Simulation summary

Pt2Al3 [P-3m1], Sc substituting for Pt, 1 in 18; GGA-PBEsol; density of states within about 0.4 eV of the Fermi energy 0.239 states/eV per atom
trigonal BaSr2Al2SnO9 [P-3m1, No. 164]; r²SCAN; density of states within about 0.4 eV of the Fermi energy 0.639 states/eV per atom; energy of mixing ΔE_mix (reference states: Sr3Al2SnO9 and Ba3Al2SnO9, both in space group P-3m1) 8.354 meV atom⁻¹
tetragonal palladium germanide (Pd2Ge) [I4/mmm, No. 139]; mBEEF; density of states within about 0.4 eV of the Fermi energy 0.341 states/eV per atom
AuAg5In2 [Pbam], neutral In-on-Ag antisite (site 2 of 3), 32-atom cell; mBEEF; density of states within about 0.4 eV of the Fermi energy 0.283 states/eV per atom
WAl5 [P6322]; vdW-DF3-opt2; density of states within about 0.4 eV of the Fermi energy 0.195 states/eV per atom
tetragonal Ba2Sr2Cu intermetallic [P4/mmm, No. 123]; r²SCAN; density of states within about 0.4 eV of the Fermi energy 1.054 states/eV per atom
Ti3Pt [Pm-3n], Re substituting for Ti, 1 in 24; r2SCAN+SOC; density of states within about 0.4 eV of the Fermi energy 1.055 states/eV per atom
MgAu5Al [P4/mmm], Ag substituting for Au (12-fold site), 1 in 20; HSE06; density of states within about 0.4 eV of the Fermi energy 0.248 states/eV per atom
monoclinic hafnium indium nitride (Hf4InN) [P2/m, No. 10], tin replacing hafnium (SnHf) (site 3 of 5), 12.5% Sn; AM05 (remark: doubtful: the average over energy may be far from the value at the Fermi level itself, and can even change the other way); density of states within about 0.4 eV of the Fermi energy 0.551 states/eV per atom
cubic Cu3AsS4 [P-43m, No. 215], tin replacing arsenic (SnAs), 1 in 4; GGA-PBEsol; density of states within about 0.4 eV of the Fermi energy 0.394 states/eV per atom
trigonal La3RhPt2Sn3 intermetallic [P31m, No. 157], neutral platinum interstitial (Pt_i), 27-atom cell; rMS-RPBEl; density of states within about 0.4 eV of the Fermi energy 0.434 states/eV per atom
trigonal tantalum tungsten carbide (TaWC) [P-3m1, No. 164]; GGA-PBEsol; density of states within about 0.4 eV of the Fermi energy 0.345 states/eV per atom; isotropic shear modulus μ (Hill approximation) 167.7 GPa; E_Hill 423.9 GPa; elastic stiffness constant C11 531.1 GPa; elastic stiffness constant C12 163.6 GPa; elastic stiffness constant C13 191.9 GPa
cubic VZn7 intermetallic [Fm-3m, No. 225], molybdenum replacing vanadium (Mo_V), 1 in 4; r²SCAN (remark: doubtful); density of states within about 0.4 eV of the Fermi energy 0.315 states/eV per atom
cubic HfZrAl4 intermetallic [F-43m, No. 216], scandium replacing zirconium (ScZr), 1 in 4; HSE06; density of states within about 0.4 eV of the Fermi energy 0.285 states/eV per atom
Ba3ScNb2O9 [P-3m1]; r2SCAN+SOC; density of states within about 0.4 eV of the Fermi energy 0.213 states/eV per atom
monoclinic Sc8RuPtPd4Zn2 [C2/m, No. 12]; vdW-DF-cx; density of states within about 0.4 eV of the Fermi energy 0.665 states/eV per atom
rhombohedral Ti4CrCN4 [R3m, No. 160], neutral carbon interstitial (C_i), 40-atom cell; r2SCAN+rVV10; density of states within about 0.4 eV of the Fermi energy 0.334 states/eV per atom; degree of spin polarisation around EF -6.07 %; largest atomic spin magnetic moment 2.421 μB
tetragonal ytterbium nickel borocarbide [I4/mmm, No. 139], phosphorus replacing carbon (PC), 1 in 5; r2SCAN+SOC; density of states within about 0.4 eV of the Fermi energy 1.569 states/eV per atom
tetragonal Ti2CuSn intermetallic [P4/mmm, No. 123], gold replacing copper (AuCu), 1 in 8; r²SCAN; density of states within about 0.4 eV of the Fermi energy 0.956 states/eV per atom
orthorhombic Nb4Mn3Fe intermetallic [Pmmm, No. 47], neutral niobium-on-manganese antisite (NbMn) (site 2 of 2), 32-atom cell; r²SCAN; density of states within about 0.4 eV of the Fermi energy 0.578 states/eV per atom; degree of spin polarisation around EF 21.69 %; total magnetic moment per cell 3.631 μB; largest atomic spin magnetic moment 1.760 μB
ZrTi6Sn4 [R-3m]; SG4; density of states within about 0.4 eV of the Fermi energy 1.066 states/eV per atom
tetragonal Ca2Ir4Ga3Sn intermetallic [P-4m2, No. 115], neutral gallium interstitial (Ga_i), 30-atom cell; TM; density of states within about 0.4 eV of the Fermi energy 0.399 states/eV per atom
orthorhombic Ca5Ag2Al intermetallic [Fmmm, No. 69], neutral missing aluminum atom (VAl), 32-atom cell; rev-vdW-DF2; density of states within about 0.4 eV of the Fermi energy 0.710 states/eV per atom
hexagonal ScAgGa intermetallic [P6_3/mmc, No. 194]; HISS; density of states within about 0.4 eV of the Fermi energy 0.418 states/eV per atom